crystal; system; method; remark; min. recoil energy required for ejection [eV]; ratio of the threshold recoil energy Tth to the fixed-atom removal energy E_rem
initially clean Mo(110) with 1.2 F atoms added per nm²; recoil ejection of MoF from the surface, kick along the outward normal to the group MoF as a whole with ligands that it shared with its neighbours, which has 10 Mo-Mo and 2 F-Mo bonds to the surface and whose Mo lies 1.48 Å below the highest atom, 0.84 nm² cell at 0 K; r2SCAN molecular dynamics; "this method missed its lab check on differences between elements' cohesive energies; the threshold for a recoil of one of its atoms alone could be quite different"; 8.77; 1.02